Calculations on Ti4GeBCP (P3m1) (1/1 superlattice) with r2SCAN meta-GGA yield a crystal density of 4.902 g/cm3, a mean nearest-neighbour (NN) spacing of 2.298 Å, a cell length a of 3.195 Å, a cell length c of 12.18 Å, a mean bond length at the C site for 6-fold coordination of 2.177 Å and a mean bond length at the B site for 6-fold coordination of 2.221 Å.
Calculations on KAu2As (I-42d) with PET-OMat-S (machine-learned potential) yield a heat of formation of -0.33 eV per atom.
With DFT-LDA, we obtain for CsAlAsH (P3m1) a Debye temperature ΘD from the average sound velocity of 272.2 K.
Calculations on Hf6FeSe2 (P-62m) with GGA-PBEsol yield an average volume per atom of 18.1 Å^3/atom.
Calculations on Co2Ni2In2BiSb (Pm) (2/2 superlattice) with r2SCAN meta-GGA yield an average volume per atom of 17.4 Å^3/atom.
Calculations on KBaSb (P63/mmc) with HSEsol yield an elastic tensor component C33 of 48.95 GPa, an elastic tensor component C44 of 17.64 GPa, a νH of 0.258, a polycrystalline P-wave velocity of 3.228 km s⁻¹, an aggregate shear-wave velocity VS of 1.844 km s⁻¹ and a Debye temperature ΘD from the average sound velocity of 182.2 K.
With LAK, we obtain for ScGaNb2O8 (P2) (1/1 superlattice) a conduction-band effective mass of 1.75 mₑ.
Calculations on TiPt2S6 (R-3) with rev-vdW-DF2 yield a conduction-band effective mass of 1.47 mₑ.
Calculations on Mg2Sn2SbPAs2 (P1) (1 + 1 superlattice) with HSE06 hybrid DFT yield a heat of formation of -0.33 eV per atom.
Calculations on Ta3Ga (Cmcm) with r2SCAN meta-GGA yield a reflectance at 589 nm of 56.37 %, a refractive index at 589 nm of 3.611 and a refractive index at 193 nm of 1.828.
Calculations on YZn2Al2 (P4/nmm) with PET-MAD-S 1.6 (machine-learned potential) yield a heat of formation of -0.44 eV per atom.
Calculations on Y2MnRh2 (Immm) with PET-OMat-S (machine-learned potential) yield a heat of formation of -0.59 eV per atom.
With HSE06 hybrid DFT, we obtain for Cr3Si-type triniobium aluminide a theoretical electronic band gap of 0.00 eV. In the lab, it shows a band gap of 0 eV (a metal, no gap).
Calculations on SrMgPF (P4/nmm) with mBJ yield a median optical transition energy of 5.601 eV.
With HSE06 hybrid DFT, we obtain for Ti2In (Cmcm) a theoretical electronic band gap of 0.00 eV.
With HSE06 hybrid DFT, we obtain for ordered SrCuAl0.5Ga0.5N (P4mm) (1/1 superlattice) a heat of formation of -0.43 eV per atom.